one-shot HSE06 on r²SCAN+rVV10 orbitals and geometries run on vacuum-separated Hf0.5Zr0.5O2 (010) slab containing 6 cation planes and constructed from the antipolar orthorhombic structure (space group Pbca), indexed on a 10.0 × 5.2 × 5.1 Å cell, Hf and Zr in alternate planes, with 2 × (O replaced by NH) on each face per 51 Å² cell (remark: not checked against measurements) finished: surface energy (mean of both faces, relative to the crystal and free NH3 and H2O at 0 K) = 2.19 J/m2, energy relative to the bulk monoclinic (P21/c) phase and free NH3 and H2O at 0 K = 631.8 meV per cation, energy of the crystal that it was cut from relative to the bulk monoclinic (P21/c) phase = 54.8 meV per cation
LDA on r²SCAN+rVV10 geometries run on vacuum-separated HfO2 (010) slab containing 6 cation planes and constructed from the nonpolar orthorhombic structure (space group Pbcn), indexed on a 4.9 × 5.7 × 5.2 Å cell, with 2 H2O taken up on each face per 25 Å² cell (remark: the same calculation in r2SCAN+rVV10 missed its lab check; it may have no barrier to the lower form; only metastable) finished: surface energy (mean of both faces, relative to the crystal and free H2O at 0 K) = -0.51 J/m2, energy change from the bare film (per H2O taken up, negative if favorable) = -1.695 eV
r²SCAN+rVV10 on rescaled PBEsol geometries run on cobalt (Co) in #225, (301) face, unreconstructed, vicinal to (100) (remark: not checked against measurements; a single point with large forces left, so relaxing it would change the energy) finished: surface energy = 3.15 J/m2; vs experiment: Co (Fm-3m): mean surface energy 2.282 J/m² (high temperature, near melting point)